Calculated properties

Si diffusion in bulk Ir
functional: DFT (PBEsol)
remark: the same calculation in r2SCAN missed its lab check
Si_Ir–V_Ir pair migration barrier: 1.88 eV